Simulation summary

PBEsol+SOC gives Rb2MnBr2Cl2 (No. 139) (periodic 1/1 multilayer) (remark: not the ground state) a largest spin moment on one atom of 4.418 μB and a largest orbital moment on one atom, in size of 0.009 μB. r2SCAN+rVV10 gives MnPtSe2S2 (No. 10) (periodic 4/4 multilayer) a largest spin moment on one atom of 3.324 μB. PBEsol+SOC gives GdInO3 (No. 156) (periodic 1/1 multilayer) a largest spin moment on one atom of 6.730 μB and a largest orbital moment on one atom, in size of 0.017 μB. LDA predicts that MnZnMo2O8 (No. 3) (periodic 1/1 multilayer) has a largest spin moment on one atom of 4.228 μB. HSEsol predicts that Eu2HFCl2 (No. 115) (periodic 1/1 multilayer) has a largest spin moment on one atom of 6.728 μB. LDA predicts that MnPtS4 (No. 12) has a largest spin moment on one atom of 2.840 μB. PBEsol gives Cs2MnCdBr6 (No. 164) (periodic 1/1 multilayer) a largest spin moment on one atom of 4.377 μB, a shear modulus (Hill average) of 4.33 GPa, a Young's modulus (Hill average) of 11.78 GPa, a highest zone-centre vibration of the computed cell of 196.1 cm⁻¹ and a Poisson's ratio (Hill average) of 0.361. HSE06 gives RbGdSeS (No. 10) a largest spin moment on one atom of 7.021 μB. PBEsol predicts that MgMnMo2O8 (No. 2) (periodic 2/2 multilayer) (remark: not the ground state) has a largest spin moment on one atom of 4.135 μB. Measurements on MnS2 (pyrite, Pa-3) find an ordered moment of 5 μB (for Mn). HSE06+D3(BJ) gives MnS2 (No. 194) a largest spin moment on one atom of 3.308 μB. LDA gives Rb2MnBr4 (I4/mmm) (remark: not the ground state) a largest spin moment on one atom of 4.257 μB, a magnetocrystalline anisotropy (positive for an easy axis) of -0.023 meV/atom, a magnetocrystalline anisotropy per volume (positive for an easy axis) of -0.111 MJ/m³ and an orbital moment of the most magnetic element of 0.013 μB. PBEsol predicts that CoPd2InSb (No. 187) (remark: doubtful) has a largest spin moment on one atom of 0.202 μB. HSE12s predicts that Ca2Eu2As2O (No. 139) (periodic 1/1 multilayer) has a largest spin moment on one atom of 6.945 μB. PBEsol+SOC predicts that Sr2FeCuO4 (No. 12) (periodic 2/2 multilayer) (remark: not the ground state) has a largest spin moment on one atom of 2.589 μB and a largest orbital moment on one atom, in size of 0.008 μB. LDA+U predicts that a nanosheet of NpO2F2 (parallel-stacked bilayer, O on top of O) has a largest spin moment on one atom of 1.132 μB. HSE06 predicts that MgMnSe2 (No. 123) (periodic 3/3 multilayer) (remark: not the ground state) has a largest spin moment on one atom of 4.554 μB. r2SCAN+D3(BJ) gives Ca2VO3 (No. 164) (remark: not the ground state) a largest spin moment on one atom of 2.400 μB. r²SCAN predicts that CuAgAlFeS4 (No. 3) (periodic 2/2 multilayer) (remark: not the ground state) has a largest spin moment on one atom of 3.626 μB. rSCAN predicts that Sr2MnZnO2Se2 (No. 156) has a largest spin moment on one atom of 4.265 μB. LAK predicts that VSnO4 (No. 113) (periodic 2/2 multilayer) has a largest spin moment on one atom of 1.033 μB. DD-RSH-CAM predicts that Ag2AlFeCl6I2 (No. 1) (periodic 1/1 multilayer) has a largest spin moment on one atom of 4.282 μB. HSE06 predicts that TiMoCN (P-3m1) has a largest spin moment on one atom of 0.596 μB. optB88-vdW+U+SOC predicts that GdVO4 (I41/amd) has a largest spin moment on one atom of 6.794 μB and a largest orbital moment on one atom, in size of 0.008 μB. HSE06 predicts that Fe4RbKSe4 (P4/nmm) (2 + 2 superlattice) has a largest spin moment on one atom of 3.267 μB.